Q: What does r2SCAN give for Zr2InSb2 (P4/mbm)?
A: The resistivity × MFP, worst axis is 33.0 ×10⁻¹⁶ Ω m².